PBEsol ΔSCF on r²SCAN geometries gives a complex of a sulfur atom occupying an oxygen lattice site and a lithium atom occupying a gallium lattice site in monoclinic Ga2O3 (charge -2, on the O site with 3 Ga at 1.84 to 1.94 Å and the Ga site with 4 O at 1.84 to 1.87 Å, atom: S with 2 Ga at 2.24 Å, 1 Li at 2.27 Å and 2 O at 2.86 to 2.87 Å, part of the defect) (remark: such values missed their lab check, which had only other elements) a S 2p binding energy minus that of sulfur substituting for oxygen in charge state 0 of -1.51 eV.